DFT results

Formula, Case, Method, Remark, Surface formation energy (mean of both faces) [J m⁻²], Energy above the bulk monoclinic (P21/c) polymorph [meV per cation], "Polymorph energy of the bulk from which the slab was cut, measured from the monoclinic (P21/c) bulk [meV per cation]"
"slab model of the tetragonal HfO₂ (101) surface (P42/nmc, free-standing, 6 cation layers)", "indexed on a 3.6 × 3.6 × 5.2 Å cell, bare", one-shot HSE06 on r2SCAN+rVV10 orbitals and geometries, not checked against measurements, 1.2, 434.7, 155.5